Simulation summary

Calculations on the reaction O-Ta(NMe2)4* + H2 → O-TaH(NMe2)3* + HNMe2 (co-reactant's ligand exchange; following O-H* + Ta(NMe2)5 → O-Ta(NMe2)4* + HNMe2; the grafted Ta is bonded to one O of the surface) on α-cristobalite SiO2(101) surface with 4.9 single silanol groups/nm² (periodic cell with a 1.63 nm² cross section) with r²SCAN+rVV10 yield a highest occupied level of the slab relative to the vacuum level before the reaction of -5.08 eV, a lowest unoccupied orbital energy of the unreacted slab on the vacuum scale of -1.26 eV and an outward dipole change Δμ per cell (TS − initial surface) of 0.12 e Å.